Simulation summary

rhombohedral Ag2CuBrCl3 (R-3m, no. 166) by r²SCAN => V/N 22.9 A^3/atom
CaInGa2 (P4/mmm) by r²SCAN => resistivity × MFP, worst axis 10.1 ×10⁻¹⁶ Ω m²
SbOF (Pbca) by r²SCAN+rVV10 => in-plane electron effective mass 0.77 m_e, density of states effective mass for electrons 0.78 m_e, effective conduction band density of states (300 K) 1.7e+19 cm^-3, ΔE to next CB 0.32 eV, effective mass of a hole (m*h) 3.1 m_e, in-plane hole effective mass 2.9 m_e
hexagonal Zr5FePb3 (P63/mcm, no. 193) by r²SCAN => Curie temperature TC 280 K, T_MFA 530 K, Curie–Weiss temperature 530 K, bandwidth of spin-wave excitations 215 meV
tetragonal ZnGa3As4 (I-42m, no. 121) by r²SCAN => σ_abs/V for a small spherical nanoparticle in water at λ = 400–700 nm 5.2 μm²/μm³, σ_abs/V for a small spherical nanoparticle in water at λ = 700–1350 nm 16 μm²/μm³
CaIn12Sn6 (R-3) by r²SCAN => tin 5p occupation number per atom 2.5, EF-referenced center of mass of the occupied Sn 5p partial DOS -2.71 eV
FePdPt2 (R3m) by r²SCAN => magnetization 0.83 T, spin polarization at EF -49 %
FeIBr (P-1) by r²SCAN+U+rVV10 => iron 3d occupation number per atom 6.3, normalized first moment of the occupied Fe 3d projected density of states about the VBM -4.17 eV, iodine 5p occupation number per atom 5.5, normalized first moment of the occupied I 5p projected density of states about the VBM -1.81 eV, bromine 4p occupation number per atom 5.6, normalized first moment of the occupied Br 4p projected density of states about the VBM -2.74 eV
orthorhombic Fr4AgBr3 (Cmmm, no. 65) by r²SCAN + SOC => r2SCAN band gap with spin-orbit coupling 2.13 eV
monoclinic Na2CeCdSe4 (P2/m, no. 10) by r²SCAN+rVV10 => V/N 25.0 A^3/atom
monoclinic PbV2O6 (lead metavanadate) (C2/m, no. 12) by r²SCAN+rVV10 => bulk/shear modulus ratio 1.47, compressional wave velocity 4.12 km s⁻¹, transverse speed of sound 2.46 km s⁻¹, average sound velocity 2.72 km s⁻¹, TD 339 K, minimal lattice thermal conductivity (k_min) 0.88 W/(m·K)
orthorhombic Mg2Al (Cmcm, no. 63) by r²SCAN => density of states at the Fermi level 0.41 per eV per atom
SrIrGa2 (Pmmn) by r²SCAN => mean Bader charge on strontium atoms 1.37 e, mean Bader charge on iridium atoms -1.65 e, mean Bader charge on gallium atoms 0.14 e
C6H10N8S2 (C2/c) by r²SCAN+rVV10 => stiffness matrix element C44 8.3 GPa, stiffness matrix element C55 14.2 GPa, stiffness matrix element C66 5.9 GPa, stiffness matrix element C15 5.0 GPa, stiffness matrix element C25 4.7 GPa, stiffness matrix element C35 4.8 GPa
orthorhombic CsBa2SnS4 (Cmcm, no. 63) by r²SCAN+rVV10 => V/N 33.8 A^3/atom
orthorhombic Sr2YGaS5 (Cmc21, no. 36) by r²SCAN => energy separation between the two highest valence bands 0.00 eV
AlB2-type manganese diboride by r²SCAN => average Bader volume of Mn 8.4 Å3, average Bader volume of B 7.6 Å3
triclinic C17H10AgF5N4O2 (P-1, no. 2) by r²SCAN+rVV10 => effective electron mass at 12° to the a* axis 1.4 m_e, electron effective mass me* (12° off the b-axis) 6.0 m_e
monoclinic SnGeO3 (P21/c, no. 14) by HSE06 => calculated band gap 2.86 eV
NiCoP2O7 (C2) by r²SCAN+U => Co quadrupolar coupling constant CQ (absolute value) 91.0 MHz, maximum cobalt nuclear quadrupole resonance (NQR) frequency 19.5 MHz, zz component of the P electric-field-gradient tensor in its principal axis system 6.44 ×10²¹ V/m², phosphorus electric field gradient (EFG) asymmetry parameter 0.03
rhombohedral Cs6PaO6 (R-3, no. 148) by r²SCAN+rVV10 => intraband plasma frequency 0.84 eV, vF,rms 1.12 ×10⁵ m/s, ρ0λ product 83.3 ×10⁻¹⁶ Ω m², minimum plasma frequency 0.77 eV, plasma frequency along the direction where it is highest 0.96 eV, product of resistivity and electron mean free path along the most favourable axis 67.2 ×10⁻¹⁶ Ω m²
orthorhombic YAg5Zn7 (Imm2, no. 44) by r²SCAN => density of states at the Fermi level 0.41 per eV per atom
tetragonal KHgAsO4 (I-4, no. 82) by r²SCAN => zz component of the K electric-field-gradient tensor in its principal axis system 2.69 ×10²¹ V/m², potassium electric field gradient (EFG) asymmetry parameter 0.00, K quadrupolar coupling constant CQ (absolute value) 3.92 MHz, maximum potassium nuclear quadrupole resonance (NQR) frequency 1.96 MHz, zz component of the As electric-field-gradient tensor in its principal axis system 1.60 ×10²¹ V/m², arsenic electric field gradient (EFG) asymmetry parameter 0.00
orthorhombic La2YbH8 (Immm, no. 71) by r²SCAN => unscreened intraband plasma energy 1.08 eV, lowest of the three principal unscreened plasma energies 0.96 eV, lowest plasmon energy ħω_pl 14.49 eV, absorptance averaged over the solar spectrum in the opaque limit 78 %, visible light transmittance of a 10 nm film 79 %, energy width ΔE of the hyperbolic window 0.00 eV